1. Cd<sub>4</sub>BeTe<sub>5</sub>(132) (space group I-4, no. 82), Te termination above Cd<sub>4</sub>BeTe<sub>3</sub>, from the bulk band edges: HSE06 ionization potential 5.74 eV
2. LiTaO2 (space group P63/mmc), (10-10) surface, ending in Ta (out of TaO2) over 2 O (out of TaO2) and 2 Li, from the bulk band edges: r²SCAN electron affinity 1.87 eV
3. bulk 2H-tungsten(IV) selenide (space group P6<sub>3</sub>/mmc, no. 194), interstitial copper diffusion, charge state +1: HSE06 migration barrier (within the (0 0 1) plane) 0.43 eV
4. ZnCoP<sub>2</sub>O<sub>7</sub>(010) (space group P2<sub>1</sub>/c, no. 14), Zn termination above Co, from the bulk band edges: HSE06 ionization potential 7.24 eV